DFT results

When thortveitite-type Sc2Ge2O7 (C2/m) (+1.5% biaxial strain in the (100) plane) is calculated with TPSS, the theoretical smallest direct gap is 4.656 eV.